First-principles data

face-centered cubic elemental barium(111) surface, 14.3 Å thick layer
functional: r2SCAN
specific surface energy: 0.32 J/m^2

wurtzite zinc monoselenide(10-10) surface (P6<sub>3</sub>mc, #186), 14.0 Å thick layer
functional: PBEsol
remark: doubtful: it includes the strain energy of another functional's geometry
specific surface energy: 0.36 J/m^2
lab value: ZnSe (F-43m): surface energy = 0.6 J/m² ((110) face, fracture energy, fracture experiments)

CdZn<sub>2</sub>Te<sub>3</sub>(100) surface (I-4m2, #119), 6.6 Å thick layer
functional: r2SCAN
specific surface energy: 0.31 J/m^2

VPtNi(001) surface (C2/c, #15), 10.7 Å thick layer
functional: PBEsol
specific surface energy: 2.33 J/m^2

SnGeSeTe(11-20) surface (R3m, #160), 6.3 Å thick layer
functional: SevenNet-l3i5 (machine-learned potential)
specific surface energy: 0.33 J/m^2

antifluorite Li2Se (Fm-3m), (111) surface, 6.9 Å film
functional: PBEsol
specific surface energy: 0.33 J/m^2

Y2Pd2Pb (P4/mbm), (100) surface, 11.6 Å film
functional: rev-vdW-DF2
remark: doubtful: it includes the strain energy of another functional's geometry
specific surface energy: 1.33 J/m^2

IrCo<sub>2</sub>(100) surface (Immm, #71), 6.4 Å thick layer
functional: PBEsol
remark: doubtful
specific surface energy: 3.30 J/m^2

MoRuNi(100) surface (C2/m, #12), 9.3 Å thick layer
functional: WC
remark: doubtful: it includes the strain energy of another functional's geometry
specific surface energy: 2.69 J/m^2

SiC (P63/mmc), (11-20) surface, 7.1 Å film
functional: PBEsol
specific surface energy: 3.09 J/m^2
lab value: SiC (hexagonal, P63mc): mean surface energy = 3 J/m²

ZrPtGe<sub>2</sub>(100) surface (Pmn2<sub>1</sub>, #31), 4.1 Å thick layer
functional: r2SCAN
specific surface energy: 1.18 J/m^2

rock salt yttrium(III) nitride(001) surface, 4.9 Å thick layer
functional: PBEsol
remark: doubtful: it includes the strain energy of another functional's geometry
specific surface energy: 1.10 J/m^2

corundum divanadium trioxide(0001) surface (R-3c, #167), 4.7 Å thick layer
functional: SevenNet-l3i5 (machine-learned potential)
specific surface energy: 1.20 J/m^2

rock-salt TiN (Fm-3m), (110) surface, 6.0 Å film
functional: PBEsol
remark: doubtful: it includes the strain energy of another functional's geometry
specific surface energy: 3.02 J/m^2

ordered GaP<sub>0.5</sub>As<sub>0.5</sub>(11-20) surface (P3m1, #156), 4.0 Å thick layer
functional: PBEsol
remark: doubtful: it includes the strain energy of another functional's geometry
specific surface energy: 0.56 J/m^2

InSb (Pmmn), (010) surface, 11.7 Å film
functional: MACE-MPA-0 (machine-learned potential)
specific surface energy: 0.24 J/m^2

ordered Si<sub>1.5</sub>Ge<sub>0.5</sub>C(100) surface (I-4m2, #119), 9.8 Å thick layer
functional: PBEsol
specific surface energy: 1.14 J/m^2

magnesium zirconium trioxide(11-20) surface (R3c, #161), 10.7 Å thick layer
functional: rigid-ion Morse (force field)
specific surface energy: 2.22 J/m^2

corundum-type dititanium trioxide(0001) surface, 4.7 Å thick layer
functional: PBEsol
remark: doubtful: it includes the strain energy of another functional's geometry
specific surface energy: 1.24 J/m^2

layered hexagonal aluminium nitride(11-20) surface, 9.9 Å thick layer
functional: PBE
specific surface energy: 1.99 J/m^2

columbium carbide(110) surface (F-43m, #216), 10.3 Å thick layer
functional: revPBE
remark: doubtful: it includes the strain energy of another functional's geometry
specific surface energy: 1.81 J/m^2
lab value: NbC (Fm-3m): mean surface energy = 2.35 J/m²

RuNiSi<sub>4</sub>(101) surface (P4/mmm, #123), 6.4 Å thick layer
functional: PBEsol
specific surface energy: 1.29 J/m^2

β-quicksilver(101) surface, 12.5 Å thick layer
functional: PET-OMAD-S (machine-learned potential)
remark: doubtful
specific surface energy: 0.25 J/m^2

Cd<sub>5</sub>S<sub>2</sub>Se<sub>2</sub>Te(100) surface (I-4m2, #119), 8.6 Å thick layer
functional: PBEsol
specific surface energy: 0.33 J/m^2

InCu<sub>3</sub>O<sub>2</sub>(0001) surface (R-3m, #166), 13.0 Å thick layer
functional: r2SCAN
specific surface energy: 0.13 J/m^2

Ti<sub>2</sub>InN<sub>3</sub>(10-10) surface (P-3m1, #164), 5.3 Å thick layer
functional: SevenNet-0 (machine-learned potential)
specific surface energy: 1.29 J/m^2

alpha-moly disilicide(100) surface, 4.8 Å thick layer
functional: LDA
remark: doubtful: it includes the strain energy of another functional's geometry
specific surface energy: 3.01 J/m^2

CuAl2-type chromium diantimonide(101) surface, 4.2 Å thick layer
functional: r2SCAN
remark: doubtful: it includes the strain energy of another functional's geometry
specific surface energy: 0.07 J/m^2

YNaOS (P3m1), (11-20) surface, 8.5 Å film
functional: SevenNet-0+D3(BJ) (machine-learned potential)
specific surface energy: 0.54 J/m^2

gallite (copper thiogallate), (110) facet, 5.7 Å thick layer
functional: PET-MAD-S 1.6+D3(BJ) (machine-learned potential)
specific surface energy: 0.72 J/m^2

Mg<sub>2</sub>Zn<sub>3</sub>S<sub>3</sub>Se<sub>2</sub>(11-20) surface (R3m, #160), 7.9 Å thick layer
functional: PW91
remark: doubtful: it includes the strain energy of another functional's geometry
specific surface energy: 0.46 J/m^2

L11 NiCu(11-20) surface, 3.7 Å thick layer
functional: PBE
remark: doubtful: it includes the strain energy of another functional's geometry
specific surface energy: 2.02 J/m^2